[a collision-limit estimate on CCSD(T)//PBE0-D3(BJ) with Lindemann falloff] the gas-phase reaction BH2N(C(CH3)(NCH3))(CH3) → BHN(C(CH3)(NCH3))(CH3) + H (remark: not checked against measurements): common logarithm of an upper bound to k in s⁻¹ at 300 °C, N₂ bath gas at 100 Pa = -15.3